Computed values

r²SCAN predicts that an O atom (bonded to 1 Ga and 2 Zn; 3.57 Å from the defect) at an O vacancy holding one H (charge +1; as H on metal; the missing O was bonded to 1 Ga and 3 Zn; nearest metals Zn at 1.9 Å, Zn at 1.9 Å, Ga at 2.0 Å, Zn at 2.4 Å and Zn at 3.7 Å) in gallium zinc oxide (amorphous, 1 Ga per 1 Zn) (remark: not checked against measurements; a learned potential made the glass; without the cell's charged background, about 0.2 eV higher per unit of positive charge; with the core hole its sign may differ) has an O 1s BE shift (initial state only) vs. mean O BE of the defect-free film of -0.06 eV and a defect-induced initial-state shift in the O 1s binding energy of the same atom of 0.03 eV.
r²SCAN+rVV10 predicts that a free-standing rutile (P42/mnm) TiO2(100) slab with 6 cation layers (2×2 cell, 3 O replaced by 2 N, done 1 times on each face per 54 Å²) (remark: not checked against measurements) has an average nearest-neighbour bond length in cation plane 1 starting from the higher-vacuum-level face of 1.867 angstrom, an average nearest-neighbour bond length in cation plane 2 starting from the higher-vacuum-level face of 1.933 angstrom, an average nearest-neighbour bond length in cation plane 3 starting from the higher-vacuum-level face of 1.949 angstrom, an average nearest-neighbour bond length in cation plane 4 starting from the higher-vacuum-level face of 1.942 angstrom, an average nearest-neighbour bond length in cation plane 5 starting from the higher-vacuum-level face of 1.936 angstrom and an average nearest-neighbour bond length in cation plane 6 starting from the higher-vacuum-level face of 1.865 angstrom.
DD-PBE0 on HSE06 geometries predicts that C on O's site next to Si on Zr's site in monoclinic ZrO2 in P21/c (charge +1, spin 1/2, on the O site with 4 Zr at a mean 2.21 Å, about C1 symmetry, nucleus: Zr with 7 O at 2.02 to 2.31 Å, 3.21 Å from the atom with the most spin) (remark: this charge is never the stable one) has a quadrupole interaction constant eQV_zz/h for zirconium-91 of -37.6 MHz and a net spin within the atom's Voronoi cell of 0.009 electrons.
HSE predicts that the C_Si-C_Si associate in β-Si3N4 (ground-state configuration in each charge state) (remark: not checked against measurements) has a variation in defect formation energy with Fermi level at the top of the valence band, charge state -2, isotropic volume change of -1.5% of -200 meV, a variation in defect formation energy with Fermi level at the top of the valence band, charge state -2, isotropic volume change of +1.5% of 178 meV, an E_form(ε_biax = -2%) − E_form(ε_biax = 0), (001) plane, q = -2, EF = EV of -811 meV, an E_form(ε_biax = +2%) − E_form(ε_biax = 0), (001) plane, q = -2, EF = EV of 653 meV, a change in defect formation energy at -1% strain under uniaxial stress along [100] for charge state -2, most favorable orientation, Fermi level at the VBM of -230 meV and a change in defect formation energy at +1% strain under uniaxial stress along [100] for charge state -2, most favorable orientation, Fermi level at the VBM of 32 meV.
HSE06 ΔSCF on r²SCAN+rVV10 geometries gives a surface Hf atom (bonded to 4 F and 4 O; 2.2 Å below the adsorbate-free surface's top heavy atom) beside intact adsorbed trisilylamine on fluorinated monoclinic HfO2(-111), with 18.3 F per nm² (coverage 0.76 per nm²) (remark: its lab check passed, but had no case like this; the surface is metastable, as it has a lower form; its calibration, in a metal, may not carry over; a bond of the surface opens; less sure for a transition metal in a compound) a binding energy Eb of the hafnium 4f7/2 level with respect to the vacuum level of the surface without adsorbates (calibrated to one measured line) of 24.92 eV.
ωB97M-V/SMD//B3LYP-D4 gives hydrolytic Si–N scission mediated by aqueous NH3 in a Si(NH2)2(OH)-NH2 cluster representing silicon nitride (direct reaction in 1 M etchant without forming an adduct, 3 extra explicit solvent waters) (remark: this method missed its lab check; ωB97M-V's Si-N barriers are far below those from measured etch rates) a gas-phase electronic term ΔE‡_gas of the Gibbs energy of activation at 25 °C of 34.9 kJ/mol, a continuum solvation correction ΔΔG_solv to the free-energy barrier at 25 °C of -39.2 kJ/mol, a ΔZPE‡ at 25 °C of 13.3 kJ/mol, a finite-temperature enthalpy correction to the Gibbs free energy barrier (without ZPVE) at 25 °C of -1.3 kJ/mol and an entropy term (-TΔS) of the free energy barrier at 25 °C of 51.2 kJ/mol.
HSE06-D3(BJ)//r²SCAN+rVV10 predicts that the reaction Cu(acnac)* + Cl* → Cu vacancy + CuCl(acnac)(g) (acnac = 4-iminopent-2-en-2-olate) at a top Cu atom (originally bonded to 4 Cl) on (001) CuCl2 (simulation cell with a 1.67 nm² cross-section parallel to the surface) (remark: not checked against measurements; a lower magnetic state may exist; its electronic state is in doubt) has an etch product desorption energy of 2.10 eV.
RPBE//rev-vdW-DF2 predicts that the reaction Ir(CO)* → Ir* + CO* on Si-terminated IrSi(011) (axes b < a < c) precovered with 15.3 Si per nm² (1.57 nm² of surface per periodic cell) (remark: the barrier may be far too high, as the path may not begin at the reactant's lowest pose; the surface itself rearranges; the layer is metastable; only an estimate, as no saddle converged; the top lies below the separated reactants or products) has a change in transition-state energy from the clean surface, with both energies relative to the gas of -2.23 eV.
rev-vdW-DF2 gives the cleavage reaction H2O2(a) → 2 OH(a) on the CO-covered Rh(111) facet (9.9 CO per square nanometre) (1.01 nm² of surface per periodic cell) (remark: this method missed its lab check on clean surfaces' barriers; any barrier to entering the layer is left out) an energy of the activated complex relative to the reactant in the gas phase of -0.53 eV.
B3LYP-D4/C-PCM with no outer waters gives the aqueous species Ge(C3H2O4)2(OH)(H2O)⁻ (octahedral, singlet, ligand bound by 4 carboxyl O; ligand, in any protonation state: malonate) a r(O–H) for the most positive H of 0.974 angstrom, a zero-point energy of 393.4 kJ/mol and a CN(Ge) of 6.
r²SCAN+rVV10 gives a surface O atom (bonded to 2 Zn, and to W of the adsorbate; level with the adsorbate-free surface's top heavy atom) beside the adsorbed product of the step WF5* → WF4* + F* (earlier: WF6 dissociates at its bond to F) on clean wurtzite ZnO(10-10) (at a coverage of 0.75/nm²) (remark: the product may have lower forms) a distance from O to its nearest bonded Zn neighbour of 1.97 angstrom, a maximum bond distance r_max(O–Zn) of 2.04 angstrom and an oxygen–tungsten bond distance to the adsorbate of 1.91 angstrom.
DD-PBE0 on HSE06 geometries predicts that a complex of a P-on-C substitution and a vanadium-on-Si substitution in 4H-SiC (4H polytype, charge +1, spin 1/2, on the quasi-cubic site of C and the quasi-cubic site of Si, about Cs symmetry, nucleus: P with 3 Si at 2.17 Å and 1 V at 2.31 Å, part of the defect, 2.31 Å from the atom with the most spin) has a net spin within the atom's Voronoi cell of 0.000 electrons.